Calculated properties

Compound  Symmetry  Case  expt.  Method  Remark  Average μ_e perpendicular to the stress direction at room temperature [cm²/(V s)]
AlBP2  P3m1  +2% uniaxial strain along [11-20]  -  PBEsol on HSE06 bands + SOC  doubtful  704.9
tetragonal In1 N4 Sc2 Y1  No. 139  +1% uniaxial strain along [110]  -  PBEsol on HSE06 bands + SOC  doubtful  176.1
2H-tungsten diselenide  No. 194  +1% uniaxial strain along [11-20]  unstrained WSe2 (P63/mmc): electron mobility = 100 cm²/(V s)  PBEsol on HSE06 bands + SOC  doubtful  197.8